Simulation summary

- Nb-doped cubic SrTiO₃ (Pm-3m) with 12.5% of the Ti sites substituted (2.1×10²¹ cm⁻³), periodic neutral impurities, r2SCAN lattice of the undoped host, spin-orbit coupling neglected: LAK on r²SCAN geometries (remark: not checked against measurements; forms that distort the whole host were lower) E_F relative to the CB edge 0.259 eV
- titanium-doped In₂O₃ (Ia-3) containing 4.8×10²⁰ cm⁻³ of substitutional Ti_In (1.56% of that sublattice), periodic neutral impurity centers of point group 2, first coordination shell of 6 O, pristine r2SCAN lattice vectors, non-SOC calculation: TASK on r²SCAN geometries (remark: not checked against measurements; another form is close in energy, and other methods may prefer it) Fermi energy measured from the bottom of the conduction band in the dopant-free host with as many added electrons and a uniform neutralizing background 0.761 eV
- α-Ga₂O₃ (R-3c) with Hf/(Hf+Ga) = 3.12% (1.3×10²¹ cm⁻³), periodic neutral impurities, r2SCAN lattice of the undoped host, spin-orbit coupling neglected: TASK on r²SCAN geometries (remark: not checked against measurements) Fermi energy measured from the bottom of the conduction band in the dopant-free host with as many added electrons and a uniform neutralizing background 1.214 eV
- GaN (P63mc) with Zr on 1.39% of the Ga sites (6.1×10²⁰ cm⁻³), periodic array of neutral dopants, at the undoped r2SCAN lattice, no spin-orbit coupling: TASK on r²SCAN geometries (remark: not checked against measurements) Fermi energy measured from the bottom of the conduction band for rigid filling of the undoped host bands with as many electrons 0.943 eV, Fermi-level DOS of the undoped crystal in the rigid-band approximation (RBA) at the same electron density n 1.3e+21 per eV per cm³
- zirconium-doped In₂O₃ (Ia-3) containing 4.8×10²⁰ cm⁻³ of substitutional Zr_In (1.56% of that sublattice), periodic neutral impurity centers of point group 2, first coordination shell of 6 O, pristine r2SCAN lattice vectors, non-SOC calculation: TASK on r²SCAN geometries (remark: not checked against measurements; another form is close in energy, and other methods may prefer it) Fermi energy measured from the bottom of the conduction band for rigid filling of the undoped host bands with as many electrons 0.758 eV, Fermi-level DOS of the undoped crystal in the rigid-band approximation (RBA) at the same electron density n 1.1e+21 per eV per cm³
- bulk AlAs (F-43m) in which 1.56% of the arsenic sites are occupied by tellurium (impurity density 3.4×10²⁰ cm⁻³), periodic neutral impurities, r2SCAN lattice of the undoped host, spin-orbit coupling neglected: HSE06 on r²SCAN geometries (remark: not checked against measurements) E_F relative to the CB edge 0.221 eV
- InGaZnO4 (R3m) with Sn on 4% of the Zn sites (4.9×10²⁰ cm⁻³), crystal with Ga and Zn in separate layers, periodic array of neutral dopants, at the undoped r2SCAN lattice, no spin-orbit coupling: r2SCAN (remark: not checked against measurements) E_F relative to the CB edge 1.081 eV
- ZnSe (F-43m) with Al on 6.25% of the Zn sites (1.4×10²¹ cm⁻³), periodic array of neutral dopants, at the undoped r2SCAN lattice, no spin-orbit coupling: TASK on r²SCAN geometries (remark: not checked against measurements; the sampled k-points may miss some valleys) E_F relative to the CB edge 1.192 eV